Calculated properties

crystal & symmetry & theory & result \\
\hline
Hf3TiPo2 & P4mm & r²SCAN+D4 & heat of formation -0.36 eV atom⁻¹ \\
ZrRuB(211) & Pmma & r2SCAN & specific surface energy 2.64 J/m2 \\
Bi16NiPtTi14O56 & C2 & r2SCAN & volumetric mass density 7.52 g/cc; E_coh per atom 5.31 eV atom⁻¹ \\
Mn2Co2Ni2SnGe & Amm2 & r2SCAN & heat of formation -0.18 eV atom⁻¹ \\
Ag3Cd2ScSn12Te18 & P2/m & r2SCAN & volumetric mass density 6.58 g/cc; decomposition energy (negative if stable) 39 meV per atom; Fermi-level density of states 0.37 per eV per atom \\
NiZr19Br19 & R-3 & HSE06 & computed bandgap 0.00 eV \\
Ni6Cd2TlSn2 & R-3m & r2SCAN & volumetric mass density 9.42 g/cc; decomposition energy (negative if stable) 45 meV per atom; E_coh per atom 3.58 eV atom⁻¹; Fermi-level density of states 0.34 per eV per atom \\
Ca2Al6O11 & Pnnm & DD-r²SCANH & computed bandgap 8.00 eV \\